Nb2VMn6 in Cm, No. 8
functional: r2SCAN
ΔE_f: 0.03 eV atom⁻¹

Bi3NbO3 in P-1, No. 2, NSP calculation
functional: r²SCAN+rVV10
ΔE_f: -1.51 eV atom⁻¹

ZrAu2Al2 in P-3m1, No. 164
functional: r2SCAN
ΔE_f: -0.46 eV atom⁻¹

CSb7 in P321, No. 150
functional: r²SCAN+rVV10
ΔE_f: 0.01 eV atom⁻¹

FeNi2Au in Cmcm, No. 63
functional: r2SCAN
ΔE_f: -0.07 eV atom⁻¹

NaAuHfO3 in C2/m
functional: r2SCAN
ΔE_f: -2.36 eV atom⁻¹

ScGa in Cmcm
functional: r2SCAN
ΔE_f: -0.68 eV atom⁻¹

wolframite-type InVO4 in P2/c, No. 13
functional: PBEsol
ΔE_f: -2.05 eV atom⁻¹

InC2 in P42/mmc, No. 131
functional: r²SCAN+rVV10
ΔE_f: 1.07 eV atom⁻¹

GaHfF7 in P21/c
functional: r²SCAN+rVV10
ΔE_f: -3.59 eV atom⁻¹

CoAl2Si in Cmc21, No. 36
functional: r2SCAN
ΔE_f: -0.30 eV atom⁻¹

MgTiTa2N4 in Pmma, No. 51
functional: r2SCAN
ΔE_f: -1.54 eV atom⁻¹

Ni3GaP3 in Imm2, No. 44
functional: r²SCAN+rVV10
ΔE_f: -0.32 eV atom⁻¹

LiCaP in P-62m, No. 189
functional: r2SCAN
ΔE_f: -1.19 eV atom⁻¹

Mn3AlAs3 in Cm, No. 8
functional: r²SCAN+rVV10
ΔE_f: -0.43 eV atom⁻¹

Re6MnB3 in P63mc, No. 186
functional: r2SCAN
ΔE_f: -0.28 eV atom⁻¹

RbMo3Se3 in P63/m, No. 176
functional: r²SCAN+rVV10
ΔE_f: -0.84 eV atom⁻¹

Ni2Ga2O5 in P21/m, No. 11
functional: r²SCAN+U
ΔE_f: -1.75 eV atom⁻¹

InTiN2 in Pna21
functional: r2SCAN
ΔE_f: -0.70 eV atom⁻¹

La2ScN3 in P21/m, No. 11
functional: r2SCAN
ΔE_f: -1.66 eV atom⁻¹

Li2La2Ge3 in Cmcm, No. 63
functional: r2SCAN
ΔE_f: -0.82 eV atom⁻¹

K4Pt5I6Cl12 in P-1, No. 2
functional: r2SCAN
ΔE_f: -0.99 eV atom⁻¹

BaCu4O5 in C2/m, No. 12
functional: r2SCAN
ΔE_f: -1.12 eV atom⁻¹

AuScGeO5 in P212121, No. 19
functional: r2SCAN
ΔE_f: -1.94 eV atom⁻¹

ScRuN in Amm2, No. 38
functional: r2SCAN
ΔE_f: -1.22 eV atom⁻¹

ScSn2SbS6 in P1
functional: HSE06+D3
ΔE_f: -0.89 eV atom⁻¹

3R-CuGaO2
functional: r²SCAN+U+rVV10
ΔE_f: -1.61 eV atom⁻¹

LaSc2NbS6 in Cmcm, No. 63
functional: r²SCAN+rVV10
ΔE_f: -2.04 eV atom⁻¹

Mg2O(SO4) in I41/amd, No. 141
functional: r²SCAN+U+rVV10
ΔE_f: -2.34 eV atom⁻¹

Ti4RuGe in P21/m
functional: r2SCAN
ΔE_f: -0.57 eV atom⁻¹

Al2BiSb in P-4m2, No. 115
functional: r²SCAN+rVV10
ΔE_f: -0.10 eV atom⁻¹

Au2SeS4 in P21/m
functional: r2SCAN
ΔE_f: 0.00 eV atom⁻¹